Calculated properties

When As substituting for S (site 7 of 7) in MgZn6S7 (R3m) (1 in 21) is calculated with hybrid DFT (HSE06), the calculated widest gap near the Fermi level is 1.431 eV, the net spin moment of the cell is 1 μB and the largest spin moment on one atom is 0.350 μB.
When Ti6Ga2As(10-10) surface (P-62m, #189) (12.1 Å thick film) is calculated with AM05, the work function is 3.56 eV.